DFT results

NiSi (MnP-type), (101) twin boundary, W on Si site, one solute atom per 1.01 nm² by DFT (PBEsol) (remark: not checked against measurements) -> segregation energy from a substitutional site in bulk NiSi (negative if bound) (most stable site) -1.28 eV